Calculated properties

[r2SCAN+rVV10 in VASP] Sn_4 cluster on the clean GaAs(110) surface, lowest form found, unreacted with the surface (remark: this method missed its lab check; the flat form isn't level): per-atom atomisation energy of the adsorbed cluster into gas-phase atoms, leaving the clean slab = 3.02 eV
[DFT (PBEsol)] a 6-atom Nb cluster on bare α-Al2O3(0001), lowest form found, unreacted with the surface (remark: the same calculation in r2SCAN+rVV10 missed its lab check; the program warned about an electronic state): per-atom atomisation energy of the adsorbed cluster into gas-phase atoms, leaving the clean slab = 5.73 eV
[rev-vdW-DF2] a 2-atom Sb cluster on bare Ge(100), with buckled dimers (p(2×2)), lowest form found, unreacted with the surface (remark: the same calculation in r2SCAN+rVV10 missed its lab check; a cluster changed between flat and heaped in this method): per-atom atomisation energy of the adsorbed cluster into gas-phase atoms, leaving the clean slab = 3.17 eV
[r2SCAN+rVV10] a 4-atom Bi cluster on monolayer 1T-SnS2, lowest form found, unreacted with the surface (remark: this method missed its lab check): per-atom atomisation energy of the adsorbed cluster into gas-phase atoms, leaving the clean slab = 2.11 eV, fragmentation energy into adsorbed clusters of 2 and 2 atoms = 3.19 eV